| Formula | Method | Remark | r(Si···Br) of the scissile bond in the transition structure [Å] | ν_imag of the transition state (magnitude, slab frozen) [cm⁻¹] | net Bader charge of the adsorbate at the transition state [e] | Zero-point energy correction to the forward activation energy [eV] |
|---|---|---|---|---|---|---|
| SiBr2I* → SiBrI* + Br* on Si-terminated TiSi(210) (b < c < a) | rev-vdW-DF2 | the saddle is mainly another motion than the bond's breaking | 2.37 | 17 | -0.76 | -0.01 |
| the reaction SiBr* → Br* + Si* on Mo/Si-terminated tetragonal MoSi2(110) | rev-vdW-DF2 | - | 3.31 | 7 | -0.37 | -0.01 |
| cleavage of bromine from surface-bound SiBr3CH3, with SiBr2CH3 and Br both staying adsorbed, on C54-TiSi2(111) terminated by silicon | rev-vdW-DF2 | - | 2.42 | 97 | -0.28 | -0.02 |
| SiBr_ads → Br_ads + Si_ads step on the Si-terminated Mo3Si(110) surface | rev-vdW-DF2 | the saddle is mainly another motion than the bond's breaking | 2.46 | 29 | -0.31 | -0.02 |
| the reaction SiBr(CH3)3* → Si(CH3)3* + Br* on W(110) | rev-vdW-DF2 | - | 2.66 | 105 | -0.15 | -0.02 |